With r2SCAN+D3(BJ), we obtain for SSe₅Sn₂Ta (Cm, monoclinic) a density of states within about 0.4 eV of the Fermi level of 0.214 states/eV per atom. Calculations on Ag₄AuSb₂Sn (P-4m2, tetragonal) with r2SCAN+rVV10 yield a density of states within about 0.4 eV of the Fermi level of 0.332 states/eV per atom. Calculations on a Pb_Y center in CaO₄Y₂ (Fd-3m, cubic) (sublattice concentration 1/16) with LDA yield a net spin moment of the cell of 0.999 μB and a largest spin moment on one atom of 0.216 μB. With HSE06, we obtain for a neutral V_Ta center (14-fold site) in Cr₃Ta₄ (P6/mmm, hexagonal) (28-site supercell) a density of states within about 0.4 eV of the Fermi level of 0.578 states/eV per atom. Calculations on a Hg_In center in BaInO₃ (Pm-3m, cubic) (sublattice concentration 1/7) with r2SCAN yield a lattice constant a of 4.212 Å, a mean distance from the doped site to its 6 nearest neighbours of 2.036 Å and a change in volume per atom of -0.479 %. With r2SCAN, we obtain for the AsGa₂In₃Sb₄ (100) surface (Imm2, orthorhombic) (slab thickness = 4.4 Å) a surface energy of 0.4 J/m². With r2SCAN, we obtain for the (100) surface of ScCuB (Cmcm) (3.4 Å film) a surface energy of 2.1 J/m². Calculations on a (010) film of Ca₃CuPd (thickness: approx. 8 Å, indexing: ordered cell, substitution: La for outermost Ca) with r2SCAN yield a work function of 2.7 eV. Calculations on a Co_Ni center in AgInNi₄ (F-43m, cubic) (sublattice concentration 1/16) with optB88-vdW yield a density of states within about 0.4 eV of the Fermi level of 1.036 states/eV per atom, a spin polarisation near the Fermi level of -8.63 %, a net spin moment of the cell of 2.101 μB and a largest spin moment on one atom of 1.234 μB. Calculations on BiKSeTe (R3m, rhombohedral) with PBEsol yield a volume of 33 Å³ per atom. With rSCAN, we obtain for the (10-11) surface of hexagonal La2O3 (P-3m1) (11.8 Å film) an electron affinity of 0.9 eV. As measured, La2O3 (P-3m1) has an electron affinity of 1.9 eV. With r2SCAN, we obtain for the C₄HfNbTa₂ (11-20) surface (R3m, rhombohedral) (slab thickness = 6.3 Å) a surface energy of 3.5 J/m². With HSE06, we obtain for AgCuHgS₄Si (I-4, tetragonal) a calculated smallest direct gap of 1.492 eV. Calculations on the Pd₂Sc₃ (100) surface (P4/mbm, tetragonal) (slab thickness = 7.3 Å) with BLYP yield a calculated band gap of 0.0 eV. With r2SCAN, we obtain for AgAl₂Cu (P3m1, trigonal) a density of states within about 0.4 eV of the Fermi level of 0.277 states/eV per atom. Calculations on a sheet of InGaSe3 (P21/m) (1 layer) with LDA (remark: doubtful) yield an electron affinity of 5.0 eV.